Calculated properties

a-In–Ga–Zn–O with cation ratio In:Ga:Zn = 2:3:1, O vacancy with one H 2.3 Å away (charge 0; as H on metal; the missing O was bonded to 2 In and 1 Ga; the metals nearest to the vacant site are Ga at 1.7 Å, In at 1.8 Å, In at 2.5 Å, Ga at 2.9 Å and Zn at 3.1 Å) by LAK on r2SCAN geometries (remark: not checked against measurements; a learned potential made the glass; this form is never the stable one in HSE06) → standard deviation of the complete electron paramagnetic resonance line shape from hyperfine coupling to indium, gallium and hydrogen nuclei 137.0 mT, RMS field spread σB of the whole In, Ga and H EPR hyperfine pattern about its center of gravity (largest single-nucleus contribution excluded) 48.0 mT, spin delocalization (participation ratio, fraction of the ~170-atom cell) 0.059
a-In–Ga–Zn–O with cation ratio In:Ga:Zn = 2:1:3, In atom (bonded to 6 O; 3.91 Å from the defect) at an O vacancy holding two H (charge +2; as one H on metal and a hydroxyl; the missing O was bonded to 2 In and 2 Zn; nearest metals In at 2.1 Å, In at 2.2 Å, Zn at 2.6 Å, Zn at 3.1 Å and Zn at 3.2 Å) by LAK on r2SCAN geometries (remark: such values missed their lab check, which had only other elements; a learned potential made the glass) → indium-115 quadrupolar coupling C_Q -213 MHz